cubic Ni16Si31B (space group I-43m, No. 217) by r2SCAN meta-GGA => shear modulus 56 GPa, Young modulus 152 GPa